compound & space group & case & theory & result \\
\hline
Hf6MnSb2 & P-62m & - & r2SCAN & formation energy -0.4 eV/atom \\
GaCu$_3$O$_6$ & No. 33 & - & r2SCAN & density 6.00 g/cm³; cohesive energy 4.05 eV/atom \\
Cu5NbO4 & P21/c & - & r2SCAN & formation energy -1.2 eV/atom \\
Bi$_2$ZnZr & No. 59 & - & r2SCAN+rVV10 & volume 24 Å³/atom \\
MnW$_4$Si$_2$ & No. 67 & - & r2SCAN & density 14.38 g/cm³; energy above competing phases -5 meV/atom; cohesive energy 6.53 eV/atom; states at Fermi level 0.40 per eV per atom \\
Ca5Bi6NiO12Cl6 & Pm & - & HSE06 & theoretical band gap 3.7 eV \\
InMoO3 & R3c & start: HSE06 & spin-polarised G₀W₀@HSE06 (with r2SCAN+U's spin-orbit coupling added) & band gap by G0W0 from HSE06 with spin-orbit coupling 1.84 eV; splitting of the conduction edge between the spins by G0W0 from HSE06 with spin-orbit coupling 0.00 eV; margin from the conduction edge up to the lowest empty d level by G0W0 from HSE06 with spin-orbit coupling 1.74 eV \\
Cd$_3$Pr$_2$Sb$_4$ & No. 164 & - & r2SCAN+rVV10 & volume 31 Å³/atom \\